Simulation summary

CuAgCdGeS2Te2 (space group P1); SOGGA; volume 24 Å³/atom
Ca4N2HCl (space group R-3m); PET-MAD-S 1.6 (machine-learned potential); volume 17 Å³/atom